[r2SCAN] Cr1 Ga2 [P6/mmm]: density of states within about 0.2 eV of the Fermi level = 0.451 states/eV per atom, mean Fermi velocity = 5.888 10⁵ m/s, spin polarisation near the Fermi level = 14.98 %, largest spin moment on one atom = 3.544 μB
[PBEsol] Bi2 Br2 Ca1 Cd1 S4 [C2/m]: mean electronic relative permittivity = 7.709, long-wavelength refractive index (mean over directions) = 2.777